Calculated properties

a free-standing (101) film of 6 cation layers cut from tetragonal (P42/nmc) ZrO2, indexed on a 3.6 × 3.6 × 5.2 Å cell, with 2 H2O taken up on each face, doped with 2 Y for Zr and 1 O vacancy per 45 Å² cell, dopants in the second cation layer by r2SCAN on r2SCAN+rVV10 geometries (remark: the same calculation in r2SCAN+rVV10 missed its lab check; includes a lasting rearrangement of the host) => segregation energy of Y dopants from mid-film sites (negative if energetically favourable) -0.252 eV per Y